We ran HSE06 on substitutional Zn on the Ga site neighboring substitutional Cd on the Ga site in GaN (charge 0, spin 1, about C1 symmetry, nucleus: N with 3 Ga at 1.94 to 1.95 Å and 1 Cd at 2.23 Å, 3.57 Å from the atom with the most spin) and found that its ¹⁴N isotropic hyperfine coupling constant is 8.81 MHz, its ¹⁴N anisotropic hyperfine constant b (A∥ = a + 2b) is 11.8 MHz, its ¹⁴N nuclear quadrupole coupling constant is 3.28 MHz, its EFG asymmetry parameter η is 0.03, its Voronoi atomic spin population ρ is 0.497 electrons and its s-orbital spin population in the atom's PAW sphere is 0.013 electrons.
When N on B's site in BN (F-43m) (charge -1, spin 1/2, about Cs symmetry, nucleus: N with 1 N at 1.43 Å and 3 B at 1.54 to 1.61 Å, 2.87 Å from the atom with the most spin, mean of 2 alike) is calculated with r2SCAN on HSE06 geometries (remark: in a test radical the isotropic part was over 25% off the all-electron value), the ¹⁴N isotropic hyperfine coupling constant is 6.46 MHz and the ¹⁴N anisotropic hyperfine constant b (A∥ = a + 2b) is 3.14 MHz.
We ran r2SCAN on HSE06 geometries on substitutional Zr on the Al site neighboring substitutional O on the N site in AlN (charge -1, spin 1/2, about Cs symmetry, nucleus: N with 4 Al at 1.89 to 1.92 Å, 3.51 Å from the atom with the most spin, mean of 2 alike) (remark: in a test radical the isotropic part was over 25% off the all-electron value) and found that its ¹⁴N isotropic hyperfine coupling constant is 10.9 MHz and its ¹⁴N anisotropic hyperfine constant b (A∥ = a + 2b) is 0.84 MHz.
We ran HSE06 on Si on N's site next to Si on N's site in β-Si3N4 (P63/m) (charge +1, spin 1/2, on the N site with 3 Si at a mean 1.73 Å and the N site with 3 Si at a mean 1.73 Å, about C3 symmetry, nucleus: N with 3 Si at 1.72 Å, 6.01 Å from the atom with the most spin) (remark: this charge is never the stable one) and found that its ¹⁴N isotropic hyperfine coupling constant is 0.91 MHz, its ¹⁴N anisotropic hyperfine constant b (A∥ = a + 2b) is 0.18 MHz, its ¹⁴N nuclear quadrupole coupling constant is -1.92 MHz, its EFG asymmetry parameter η is 0.00, its Voronoi atomic spin population ρ is 0.003 electrons and its PAW-sphere p spin population of the atom is 0.002 electrons.
When N on O's site next to a vacancy of Mg in MgO (Fm-3m) (charge +1, spin 1, about Cs symmetry, nucleus: N with 1 O at 1.30 Å and 1 Mg at 2.17 Å, part of the defect and with the most spin) is calculated with r2SCAN on HSE06 geometries (remark: in a test radical the isotropic part was over 25% off the all-electron value), the ¹⁴N isotropic hyperfine coupling constant is 58.2 MHz and the ¹⁴N anisotropic hyperfine constant b (A∥ = a + 2b) is -20.3 MHz.
When substitutional Al on the Si site neighboring substitutional Al on the Si site in sinoite (Si₂N₂O) (charge +1, spin 3/2, about C1 symmetry, nucleus: N with 2 Si at 1.77 Å and 1 Al at 1.90 Å, 2.88 Å from the atom with the most spin) is calculated with PBEsol on HSE06 geometries (remark: not a gapped ground state in this method), the ¹⁴N isotropic hyperfine coupling constant is 3.58 MHz, the ¹⁴N anisotropic hyperfine constant b (A∥ = a + 2b) is 7.20 MHz, the ¹⁴N nuclear quadrupole coupling constant is 1.94 MHz and the Voronoi atomic spin population ρ is 0.466 electrons.
We ran r2SCAN on HSE06 geometries on substitutional N on the O site neighboring substitutional Ga on the Sn site in cassiterite (SnO₂) (charge -1, spin 1/2, about C2v symmetry, nucleus: N with 1 Ga at 2.03 Å and 2 Sn at 2.11 Å, part of the defect and with the most spin) (remark: in a test radical the isotropic part was over 25% off the all-electron value) and found that its ¹⁴N isotropic hyperfine coupling constant is 58.9 MHz and its ¹⁴N anisotropic hyperfine constant b (A∥ = a + 2b) is 41.5 MHz.